* Sr4ScTi3O12 in Im-3m, neutral Sc-on-Ti antisite, 40-atom cell, from the pure elements: PBEsol formation energy 2.24 eV
* tetragonal PdAu2In in I-4m2, tetragonal, V_Au (q = 0) (site 2 of 2), 32 atoms per supercell, pure elements as reference: r2SCAN formation energy 0.35 eV
* monoclinic Sn3Si3CGe5 in Cm, monoclinic, V_Sn (q = 0) (next to 1 C), 36 atoms per supercell, pure elements as reference: PBEsol formation energy 2.18 eV
* tetragonal Ca2Rh4InGa3 in P-4m2, tetragonal, In_Rh (q = 0) (site 1 of 3), 30 atoms per supercell, pure elements as reference: HSE06 (remark: doubtful: it includes the strain energy of another functional's geometry) formation energy 2.11 eV
* cubic Rb2PdH6 in Fm-3m, cubic, Rb_i (q = 0), 36 atoms per supercell, pure elements as reference: vdW-DF-cx (remark: doubtful: it includes the strain energy of another functional's geometry) formation energy 0.29 eV
* tetragonal Cd6SSe2Te3 in P-4m2, tetragonal, S_i (q = 0), 24 atoms per supercell, pure elements as reference: LDA (remark: doubtful: it includes the strain energy of another functional's geometry) formation energy 0.58 eV
* Nb6WRh in Pm-3, neutral W vacancy, 32-atom cell, from the pure elements: PBEsol formation energy 2.89 eV
* hexagonal Ag2Al in P-62m, hexagonal, Al_i (q = 0), aluminum-rich, 27 atoms/cell: SG4 (remark: doubtful: it includes the strain energy of another functional's geometry) formation energy 2.93 eV
* MgCu4Sn-type MgLaNi4, V_La (q = 0), 24 atoms per supercell, pure elements as reference: PET-OMat-S (machine-learned potential) formation energy 2.56 eV
* hexagonal Hf2Fe3Sn in P63/mmc, hexagonal, V_Fe (q = 0), 36 atoms per supercell, pure elements as reference: PBEsol formation energy 2.46 eV
* monoclinic Y2ScInN4 in C2/m, monoclinic, V_Y (q = 0) (site 2 of 2), 32 atoms per supercell, pure elements as reference: HSE06 (remark: doubtful: it includes the strain energy of another functional's geometry) formation energy 9.72 eV
* SnSiGe2 in Pm, neutral Sn-on-Ge antisite (next to 3 Ge and 1 Sn), 32-atom cell, from the pure elements: PBEsol formation energy 0.03 eV
* tetragonal Ni6Sb in P4/mmm, tetragonal, V_Ni (q = 0) (site 2 of 3), antimony-rich, 28 atoms/cell: r2SCAN formation energy 1.52 eV
* rhombohedral SnSi4Ge5 in R3m, rhombohedral, Li_i (q = 0), 30 atoms per supercell, pure elements as reference: optB88-vdW (remark: doubtful: it includes the strain energy of another functional's geometry) formation energy 0.45 eV
* monoclinic Sn4GeSi9 in Cm, monoclinic, V_Sn (q = 0) (site 1 of 4), 42 atoms per supercell, pure elements as reference: PBEsol (remark: doubtful: it relaxed to a cell whose proportions differ from the given one's by over 8%) formation energy -0.50 eV
* cubic ScCu5 in F-43m, cubic, V_Sc (q = 0), copper-rich, 48 atoms/cell: PBEsol (remark: doubtful) formation energy 2.57 eV
* triclinic TiMo3Se3Te5 in P1, triclinic, V_Te (q = 0) (site 1 of 5), 24 atoms per supercell, pure elements as reference: r2SCAN+rVV10 formation energy 3.03 eV
* trigonal RbAgSiF6 in P312, trigonal, He_i (q = 0), 27 atoms per supercell, pure elements as reference: vdW-DF3-opt1 (remark: doubtful: it includes the strain energy of another functional's geometry) formation energy -0.02 eV
* monoclinic KInP in C2/m, monoclinic, V_In (q = 0), 36 atoms per supercell, pure elements as reference: AM05 (remark: doubtful: it includes the strain energy of another functional's geometry) formation energy 2.50 eV
* AuCuIn4 in P4/mmm, neutral Au-on-Cu antisite, 24-atom cell, from the pure elements: r2SCAN formation energy -0.70 eV
* tetragonal AgCu3 in P4/mmm, tetragonal, V_Cu (q = 0) (next to 12 Cu), copper-rich, 32 atoms/cell: r2SCAN+SOC formation energy 1.07 eV
* orthorhombic RuPt4NiGe4 in Amm2, orthorhombic, V_Ge (q = 0) (next to 6 Pt and 1 Ru), 30 atoms per supercell, pure elements as reference: PBEsol formation energy 2.67 eV
* hexagonal Ca2NCl (calcium nitride chloride) in P63/mmc, hexagonal, V_Cl (q = 0), 32 atoms per supercell, pure elements as reference: r2SCAN+D4 formation energy 5.11 eV
* monoclinic BaHBr2 in P2/m, monoclinic, O_i (q = 0), 32 atoms per supercell, pure elements as reference: HSE06 formation energy -2.71 eV
* MgHgZn4S6 in P3m1, neutral Mg-on-Zn antisite (site 4 of 4), 36-atom cell, from the pure elements: PBEsol+D3(BJ) (remark: doubtful: it includes the strain energy of another functional's geometry) formation energy -1.57 eV
* hexagonal CrIr3 in P63/mmc, hexagonal, Ir_Cr (q = 0), iridium-rich, 24 atoms/cell: r2SCAN-L (remark: doubtful: it includes the strain energy of another functional's geometry) formation energy 0.51 eV
* monoclinic ZnPVO5 in C2/c, monoclinic, P_V (q = 0), 32 atoms per supercell, pure elements as reference: r2SCAN (remark: doubtful: the cell's symmetry or starting geometry may have kept it from a lower structure) formation energy 6.20 eV
* Ag5Al in Pmmn, neutral Ag vacancy (site 1 of 3), 24-atom cell, Al-rich: HSE06 (remark: doubtful: it includes the strain energy of another functional's geometry) formation energy 0.75 eV
* rhombohedral Ni4ZnO8 in R-3m, rhombohedral, Zn_Ni (q = 0) (site 2 of 2), 26 atoms per supercell, pure elements as reference: PBEsol (remark: not the ground state; doubtful) formation energy 0.50 eV
* rhombohedral Ge2Bi2STe4 in R3m, rhombohedral, V_Ge (q = 0) (next to 3 Te), 36 atoms per supercell, pure elements as reference: r2SCAN+rVV10 formation energy 0.67 eV
* rhombohedral In3Ga4P4As3 in R3m, rhombohedral, V_Ga (q = 0) (next to 4 As), 42 atoms per supercell, pure elements as reference: r2SCAN formation energy 2.64 eV
* orthorhombic In2Ga3P4As in Imm2, orthorhombic, P_i (q = 0), 30 atoms per supercell, pure elements as reference: HSE06 (remark: doubtful: it includes the strain energy of another functional's geometry) formation energy 3.07 eV